* Ti₂CN [I4₁/amd], vacancy-mediated gold diffusion, atomically ordered alloy, impurity substituting for titanium and paired with a vacant titanium site: optB86b-vdW on r2SCAN geometries (remark: the same calculation in r2SCAN missed its lab check; diffusion in real samples may be far faster) Q with thermal equilibrium vacancies (relative to bulk Ti) 8.19 eV
* 4H-SiC, magnesium–silicon defect pair (Mg_Si–Si_C), C(k) and Si(k) sites, spin moment 2 μB in the +2 charge state and 1 μB in the +1 charge state, with the +1 state in a metastable geometry: HSE06 (remark: one charge is never the lowest (negative U); it has rearranged away from the named sites) total mass-weighted distortion ΔQ (+2/+1) 1.04 amu^½ Å, largest atomic displacement between the +2 and +1 charge states 0.09 Å